{"formula": "ZnTeO4", "sg": "Pbcn", "xc": "r²SCAN", "calculated bandgap energy [eV]": 1.27}